Calculated properties

1. MgSiN2 [R3m, no. 160]: r2SCAN+rVV10 V/N 11 Å^3/atom